Simulation summary

Formula  Symmetry  System  Method  Remark  Result
TaBO4  I41/amd  -  r2SCAN  -  energy above competing phases -68 meV/atom
barium tin germanide Ba₄SnGe  P2₁/m, monoclinic  -  r2SCAN  -  bulk modulus 22 GPa
La₂₄MnPdCu₂₂Bi₃₂  I4̄, tetragonal  -  r2SCAN+rVV10  with spin-orbit coupling  energy above competing phases 44 meV/atom
thallium titanium oxide Tl₂Ti₅O₁₁  P2₁/m, monoclinic  (100) face  r2SCAN+U+rVV10  -  surface energy 0.1 J/m2
magnesium nitride Mg₂N  P6₃mc, hexagonal  -  r2SCAN+rVV10  -  barrier to sliding 1.14 meV/Å²; barrier to sliding, at the harder gap if there are two 1.14 meV/Å²
bismuth hafnium oxide Bi₁₂HfO₂₀  I23, cubic  -  r2SCAN+rVV10  -  calculated band gap 2.6 eV
TlIn₂Ga₂O₆(AsO₄)  P1̄, triclinic  -  HSE06  -  calculated least direct gap 2.86 eV; calculated band gap with spin-orbit coupling 2.86 eV
BaCu₇HgIn₇O₁₆(201̄) surface  C2/m, monoclinic  -  r2SCAN  may be polar  surface energy 0.7 J/m2
magnesium zinc oxide MgZn₃O₄  I4̄2m, tetragonal  -  the study of doping limits (r2SCAN+rVV10, against HSE06's band edges)  -  p-type doping limit above the valence-band top -0.03 eV; n-type doping limit below the conduction-band bottom -1.65 eV
calcium bismuth oxide Ca₅Bi₂O₂  Imma, orthorhombic  -  r2SCAN  -  volume 25 Å³/atom
ScHfAsP(001) surface  P4/nmm, tetragonal  slab: large  RPBE  -  adsorption energy of OH by RPBE -0.42 eV; adsorption energy of H2O by RPBE -0.37 eV; adsorption energy of OH less that of H2O by RPBE -0.05 eV
Li2MgGeSe4  I-42m  -  r2SCAN+rVV10  -  bulk modulus 39 GPa
Fe3Co4Zn  I41/amd  -  r2SCAN  -  bulk modulus 193 GPa
MnIn₂₂SiAs₈Se₂₄  Cm, monoclinic  -  r2SCAN+rVV10  -  density 5.24 g/cm³; energy above competing phases 35 meV/atom; cohesive energy 3.34 eV/atom
scandium hafnium oxide Sc₂Hf₅O₁₃  P1̄, triclinic  -  HSE06  -  calculated least direct gap 5.97 eV
hafnium zirconium oxide HfZrO₄  P4̄m2, tetragonal  -  r2SCAN+rVV10  -  net moment 0.0 μB/atom
manganese cobalt silicide MnCoSi₂  P2₁, monoclinic  -  r2SCAN  -  bulk modulus 206 GPa
manganese iron nitride Mn₅FeN₂  Cmmm, orthorhombic  (010) face  RPBE  -  adsorption energy of H by RPBE -0.26 eV; adsorption energy of N by RPBE -0.76 eV; adsorption energy of H less that of N by RPBE 0.49 eV
intermetallic ScFeGa₅(001) surface  P4/mmm, tetragonal  -  r2SCAN  -  surface energy 1.2 J/m2
silver aluminum sulfide AgAlS₂  R3̄m, rhombohedral  (011̄2) face  r2SCAN+rVV10  -  surface energy 0.5 J/m2
Be₃SiPS₂Cl₃  I2₁2₁2₁, orthorhombic  -  r2SCAN+rVV10  -  bulk modulus 41 GPa
LiLa2TaO6  P21/c  -  r2SCAN  -  energy of formation -3.4 eV/atom
sodium calcium rhenium oxide NaCa₂ReO₆  P2₁/c, monoclinic  -  r2SCAN  -  net moment 0.0 μB/atom
niobium lead carbide Nb₄Pb₂C₃  R3̄m, rhombohedral  -  r2SCAN  -  net moment 0.0 μB/atom